Simulation summary

When orthorhombic ordered In₀.₂Al₀.₈P₀.₄As₀.₆ (Imm2, #44) is calculated with OFR2, the V/N is 22.6 Å³/atom.

When bismuthinite (Bi₂S₃) (-2% [001] uniaxial strain) is calculated with r2SCAN+D3(BJ), the orientationally averaged effective hole mass (harmonic average) is 0.888 m0, the elastic strain energy is 1.896 meV/atom and the uniaxial stress (tension positive) is -1.195 GPa.

We ran MACE-MPA-0 (machine-learned potential) on trigonal ordered Cd₀.₁₂₅Mg₀.₈₇₅S₀.₇₅Se₀.₂₅ (P3m1, #156) and found that its ΔHf is -1.28 eV/atom.

When rhombohedral Br6 Ca1 In1 Pb1 Tl1 (R3, #146) is calculated with HSE06, the ΔHf is -1.34 eV/atom.

When orthorhombic ordered Zr₅Cu₂In₀.₅Ga₀.₅ (Cmmm, #65) (at 5 GPa) is calculated with r²SCAN, the density of electronic states g(E) within roughly 0.4 eV on either side of the Fermi level is 0.786 states/eV per atom.

We ran PET-OMAD-S (machine-learned potential) on Tl2AgRhCl6 (Fm-3m) and found that its K0 is 41 GPa.

When VS2 (P63mc) is calculated with LDA, the density of electronic states g(E) within roughly 0.2 eV on either side of the Fermi level is 0.740 states/eV per atom.

We ran PET-MAD-S 1.6 (machine-learned potential) on triclinic ordered Rb₀.₅Li₀.₅HBrCl (P1, #1) and found that its ΔHf is -1.26 eV/atom.

We ran GGA-PBEsol on Rb2FeO4 (Cmcm) (spins alternating (001) planes) and found that its V/N is 19.5 Å³/atom.

When hexagonal Ge1 Mn2 Ni3 (P6₃/mmc, #194) is calculated with r²SCAN, the total magnetic moment per atom is 1.48 μB/atom.

We ran GGA-PBEsol on tetragonal Hf2 In1 Mn1 (P4/mmm, #123) and found that its ΔHf is -0.23 eV/atom.

When tetragonal Ba1 Nb5 O8 (P4/m, #83) (+0.75% biaxial strain parallel to (001)) is calculated with r²SCAN, the density of electronic states g(E) within roughly 0.4 eV on either side of the Fermi level is 0.168 states/eV per atom, the elastic strain energy is 1.870 meV/atom and the average of the two in-plane principal stresses (tension taken as positive) is 2.941 GPa.

We ran GGA-PBEsol on trigonal C1 Ge8 Si3 (P3m1, #156) and found that its density of electronic states g(E) within roughly 0.4 eV on either side of the Fermi level is 0.123 states/eV per atom.

When WPt2Co (Cmcm) (at 6 GPa) is calculated with GGA-PBEsol, the total magnetic moment per atom is 0.10 μB/atom.

When Ti2ZrRuN4 (P-6m2) (at 3 GPa) is calculated with GGA-PBEsol, the density of electronic states g(E) within roughly 0.2 eV on either side of the Fermi level is 0.650 states/eV per atom.

When orthorhombic F6 Ge1 Zr1 (Cmme, #67) is calculated with GGA-PBEsol (remark: doubtful), the electron effective mass m* is 8.52 m0.

When monoclinic ordered AuAlSe₀.₅S₁.₅ (C2, #5) is calculated with GGA-PBEsol, the V/N is 20.8 Å³/atom.

We ran r²SCAN on tetragonal Rh3 Ru5 (I4̄m2, #119) and found that its density of electronic states g(E) within roughly 0.2 eV on either side of the Fermi level is 0.995 states/eV per atom.

We ran HSE06 on trigonal As2 Se6 Sn3 (P3̄, #147) and found that its computed minimum direct energy gap is 0.760 eV.

We ran OFR2 on tetragonal Ag2 Li1 Mg3 (P4/mmm, #123) and found that its ΔHf is -0.16 eV/atom.

We ran r2SCAN+D3(BJ)-ATM on triclinic C₁₂H₁₀Cl₂HgN₂O₄ (P1̄, #2) (at 0.5 GPa) and found that its electron effective mass m* is 4.97 m0.

When monoclinic ordered W₀.₅Mo₀.₅PSb (Cm, #8) (+1.2% biaxial strain parallel to (001)) is calculated with r²SCAN, the cell parameter a is 12.19 Å, the lattice parameter b is 3.325 Å, the cell parameter along the c axis is 5.398 Å, the density is 8.886 g cm⁻³, the mean distance to the closest neighbouring atom is 2.515 Å and the minimum first-shell distance around W is 2.505 Å.

When tetragonal Cu5 Pt3 (P4/mmm, #123) is calculated with WC, the density of electronic states g(E) within roughly 0.2 eV on either side of the Fermi level is 0.612 states/eV per atom.

When rhombohedral Al3 B4 N7 (R3m, #160) (+1% [112̄0] uniaxial strain) is calculated with PET-MAD-S 1.6 (machine-learned potential), the V/N is 7.9 Å³/atom.

When HfSnPtS6 (P3m1) is calculated with r2SCAN+D3(BJ), the V/N is 21.3 Å³/atom.

When tetragonal Ca4 S1 Sb2 (I4̄2d, #122) (-0.5% biaxial strain parallel to (001)) is calculated with HSE06, the V/N is 28.3 Å³/atom.

We ran HISS on tetragonal Ir5 Pd1 (P4/mmm, #123) (lattice parameters set to Pt₅Pd values) and found that its computed band gap is 0.00 eV.

We ran r²SCAN on hexagonal As1 Ba1 (P6₃/mmc, #194) and found that its V/N is 35.6 Å³/atom.

When monoclinic As2 C2 F12 N2 Te4 (P2₁/c, #14) (at 3 GPa) is calculated with r2SCAN+D4, the electron effective mass m* is 1.29 m0.

When LaNiAl (P-6m2) is calculated with rev-vdW-DF2, the ΔHf is -0.42 eV/atom.

When rhombohedral Ni1 O3 Zr1 (R3̄, #148) is calculated with RPA@r2SCAN, the ΔHf is -2.53 eV/atom.

When tetragonal Ge1 In1 Mg2 Sr1 (I4mm, #107) is calculated with optB88-vdW, the density of electronic states g(E) within roughly 0.2 eV on either side of the Fermi level is 0.267 states/eV per atom.